Crystal; Space group; System; Method; Result
one Pd atom on a free-standing pristine ZrS2 monolayer with the octahedral 1T structure; -; at its adsorption site; r2SCAN+rVV10; "net Bader charge of Pd 0.05 e; local magnetic moment on the Pd atom from Hirshfeld partitioning 0.00 μB; net spin moment 0 μB; distance of closest approach between Pd and S atoms 2.35 Å; distance of closest approach between Pd and Zr atoms 2.92 Å"
single Pd atom on suspended pristine single-layer h-BN, 2% biaxial tension applied; -; at its adsorption site; r2SCAN+rVV10; "net Bader charge of Pd 0.07 e; local magnetic moment on the Pd atom from Hirshfeld partitioning 0.00 μB; net spin moment 0 μB; distance of closest approach between Pd and N atoms 2.10 Å"
TiN; Fm-3m; Pd on N's site; r²SCAN; "Pd Bader charge -1.08 e; Pd magnetic moment 0.0 μB; V_rel 14.1 Å³; shortest palladium-titanium distance 2.36 Å; shortest palladium-nitrogen distance 3.01 Å"
Cu (copper); Fm-3m, #225; Cu-site Pd at the (111) ISF; r²SCAN; "Q_Bader(Pd), site nearest the fault plane -0.41 e; d_min(Pd–X) at the site nearest the fault plane, X = any neighboring atom 2.568 Å; Bader charge of Pd far from the fault -0.41 e; shortest interatomic distance to Pd at a site far from the fault 2.567 Å; relaxation volume far from the fault 4.1 Å³"